* Ti2VN3 (C2/m): revTPSS cell volume per atom 9.2 Å³/atom
* rhombohedral LaCsO2 (No. 166): r2SCAN+rVV10 cell volume per atom 20.9 Å³/atom
* Ni2GeSb (P-6m2): r2SCAN cell volume per atom 15.4 Å³/atom
* ZrZnAs2 (Pmmn): r2SCAN cell volume per atom 18.6 Å³/atom